Simulation summary

[RPBE ΔSCF on r2SCAN+rVV10 geometries] (2×2) phase of fcc-site O on Ir(111) at 1/4 ML coverage, Cl atom (bonded to Ge; 4.0 Å above the adsorbate-free surface's top heavy atom) of intact adsorbed GeCl4, coverage 0.98 per nm² (remark: not checked against measurements; at best metastable, as a reacted form is lower): Cl 2p3/2 binding energy shift relative to Cl bonded to Ge in gas-phase GeCl4 (work function of the adsorbate-free surface added) = -2.86 eV
[r2SCAN on r2SCAN+rVV10 geometries] β-Si3N4(0001) surface with 6.0 NH2 and 6.0 NH groups per nm², intact adsorbed dicobalt hexacarbonyl tert-butylacetylene, coverage 0.67 per nm²: change in vacuum level on adsorption (after minus before) = 0.31 eV